formula, symmetry, case, theory, remark, "classical barrier to hole trapping by the defect in charge state +2, from configuration-coordinate curves [eV]", "activation barrier for capture of a hole at charge +2, Marcus model [eV]"
monoclinic HfO2, P21/c, "interstitial H next to interstitial N, net spin 1 μB at charge +3 and 0 μB at charge +2, in a metastable form at charge +2", hybrid DFT (HSE06), "the pair isn't bound at some charges; the host also self-traps holes; such barriers missed their lab check, and real ones can be far lower", 0.00, 0.00